First-principles data

## tetragonal NbNi2Al in P4/mmm, #123, (110) facet, 9.8 Å film
HISS results
calculated electronic band gap: 0.0 eV
expt.: bulk NbNi2Al (Heusler, Fm-3m): band gap = 0 eV (a metal, no gap)

## monoclinic La8P4Se2S in C2/m, #12
r2SCAN meta-GGA results
average DOS within approximately ±0.4 eV of the Fermi level: 0.547 states/eV per atom
G_VRH: 39.10 GPa
Hill Young's modulus EH: 98.49 GPa
energy relative to the composition-weighted average of La8P4S3 and La8P4Se3 in their C2/m forms: 6.464 meV/atom
polycrystalline Poisson's ratio ν (Hill average): 0.259
longitudinal acoustic velocity (polycrystalline average): 4.725 km s⁻¹

## A15 Ti3Au, Mo_Ti, 1 in 24
MVS results
average DOS within approximately ±0.4 eV of the Fermi level: 0.962 states/eV per atom

## hexagonal MgAu6Ag in P-6m2, #187, H_i[0], 24-atom cell
r2SCAN meta-GGA results
largest displacement of a host atom: 0.147 Å

## orthorhombic perovskite SmRhO3, (001) facet, 5.3 Å film
MACE-MPA-0+D3(BJ) (machine-learned potential) results
surface energy: 1.6 J/m2

## SnGe4 in C2/m, Sb substituting for Sn, 1 in 6
GGA-PBEsol results
energy of substitution: 0.3 eV

## Cu5Si in P-62m, (10-10) surface, 11.4 Å film
HSE12s results
calculated electronic band gap: 0.0 eV

## fergusonite CaMoO4, Re_Mo, 1 in 4
PBEsol+U results
net μ_spin per cell: 1 μB
max. atomic spin moment ms: 0.629 μB

## orthorhombic LaZrCu in Cmcm, #63, (001) facet, 4.9 Å film
r2SCAN meta-GGA results
calculated electronic band gap: 0.0 eV

## TiNbMnRu in P4mm, Re substituting for Mn, 1 in 8
r2SCAN meta-GGA results
lattice constant a: 3.072 Å
unit cell dimension c: 6.147 Å
⟨dNN⟩ (dopant site, 8-fold coordination): 2.661 Å
change in average atomic volume: 0.999 %

## WPd3 in I4/mmm, (100) surface, 7.7 Å film
r2SCAN meta-GGA results
average DOS within approximately ±0.2 eV of the Fermi level: 0.697 states/eV per atom

## K3Na3AsP2H3 in R3
r2SCAN meta-GGA results
CBM effective mass: 0.29 m_e